Calculated properties

cubic Pt [Fm-3m], Co replacing Pt at the coherent twin interface with (111) twin plane | r2SCAN meta-GGA (remark: this method missed its lab check; an electronic state is unsure) | change in the fault energy per 1% of sites (estimated for a dilute random solution): 1.2 mJ/m²